Computed values

cubic HfRuCoGa (F-43m, cubic) was studied in DFT-LDA, where its enthalpy of formation equals -0.61 eV/atom.

rhombohedral Zn4SSe2Te (R3m, rhombohedral) was studied in DFT-LDA, where its enthalpy of formation equals -0.40 eV/atom.

hexagonal W4VC5 (P-6m2, hexagonal) was studied in GGA-PBEsol, where its enthalpy of formation equals -0.23 eV/atom.

Within HSE, monoclinic Sn3Ge3S2Se2Te2 (Cm, monoclinic) (remark: doubtful: it relaxed to a cell whose proportions differ from the given one's by over 8%) is found to have an enthalpy of formation of -0.21 eV/atom.

Within vdW-DF-C09, rhombohedral ZnSc4P4S (R3m, rhombohedral) (remark: doubtful: it includes the strain energy of another functional's geometry) is found to have an enthalpy of formation of -0.92 eV/atom.

Within BEEF-vdW, In3Ga2Sb5 (Cm) is found to have an enthalpy of formation of -0.12 eV/atom.

Within optB88-vdW, monoclinic KRbCdZn2Se4 (Cm, monoclinic) (remark: doubtful: it includes the strain energy of another functional's geometry) is found to have an enthalpy of formation of -0.90 eV/atom.

Within RPA@r²SCAN, cubic LiAgS (F-43m, cubic) (remark: doubtful: it includes the strain energy of another functional's geometry) is found to have an enthalpy of formation of -0.64 eV/atom.